Simulation summary

At the PBE0 level, the (Ca(Al) + Be(Al)) complex in 2H-aluminum nitride shows an E_b for Be(Al)⁰ + Ca(Al)⁰ -> (Be(Al)–Ca(Al))⁰ (positive means attraction) of 0.73 eV, an E_b for Be(Al)⁻¹ + Ca(Al)⁰ -> (Be(Al)–Ca(Al))⁻¹ (positive means attraction) of 0.65 eV and an E_b for Be(Al)⁻¹ + Ca(Al)⁻¹ -> (Be(Al)–Ca(Al))⁻² (positive means attraction) of -0.42 eV.

At the HSE06 hybrid DFT level, interstitial Pd (Pd(i)) diffusion in wurtzite beryllium oxide (space group P6_3mc) (doubly positive) shows an E_m (3D) of 1.04 eV.

At the r2SCAN meta-GGA level, a (101)-oriented surface of Au5 Ca1 Zn1 (space group I-4m2) (terminated by half a plane of Ca, with Au beneath) shows a work function of 3.53 eV.

According to r2SCAN with HSE06 band edges, O vacancy in LaZnSbO (space group P4/nmm) (remark: further charges may be stable) has an unpaired-spin count for q = +1 of 1.

At the r2SCAN meta-GGA level, a (110)-oriented surface of Nb1 O4 Zr1 (space group I4_1md) (terminated by 2 O, with ZrNb beneath) shows a mean in-plane tensile surface stress of 0.7 N/m.

According to r2SCAN with HSE06 band edges, a V(La) center in Al2 La4 O9 (space group P2_1/c) (site 4e at 0.17 0.63 0.57) (remark: further charges may be stable) has a (0/-3) charge transition level above the VBM of 1.79 eV and a (0/-3) charge transition level below the CBM of 3.92 eV.

According to r2SCAN+rVV10, the (10-11) surface of SrAs (space group P-62m) (ending in half a plane of Sr over As) has a mean surface excess energy per unit area of 0.87 J m⁻², an energy of occupied surface states above the valence band maximum of 0.22 eV and an isotropic part of the mean tensile surface stress of 0.4 N/m.

At the HSE06 hybrid DFT level, a (201)-oriented surface of rynersonite (calcium metatantalate) (terminated by 2 O, with 2 O and Ca beneath, from the bulk band edges) shows a CBM depth below vacuum of 2.40 eV.

According to r2SCAN+rVV10 with HSE06 band edges, a N(O) center in WOBr4 (tungsten oxytetrabromide) (space group I4) (in equilibrium with the phases into which the crystal would decompose) (remark: further charges may be stable) has a formation energy with the Fermi level at midgap of 1.44 eV.

According to r2SCAN+rVV10, a (100)-oriented surface of K2PdCl4 (potassium tetrachloropalladate(II)) (space group P4/mmm) (terminated by half a plane of K, with 2 Cl beneath) has a vertical relaxation of surface potassium (negative towards the centre of the slab) of -0.44 Å.

According to r2SCAN meta-GGA, the (113) surface of La2PtCuSn4 (space group Amm2) (ending in half a plane of Cu over Pt and, on the other side, ending in half a plane of Cu over Sn) has a mean surface excess energy per unit area of 0.81 J m⁻² and an isotropic part of the mean tensile surface stress of 0.9 N/m.

According to HSE06 hybrid DFT, the (N(O) + N(O)) complex in alpha-quartz germanium dioxide has an E_b for N(O)⁰ + N(O)⁺¹ -> (N(O)–N(O))⁺¹ (positive means attraction) of 2.91 eV, an E_b for N(O)⁰ + N(O)⁰ -> (N(O)–N(O))⁰ (positive means attraction) of 1.20 eV and an E_b for N(O)⁻¹ + N(O)⁻¹ -> (N(O)–N(O))⁻² (positive means attraction) of -0.51 eV.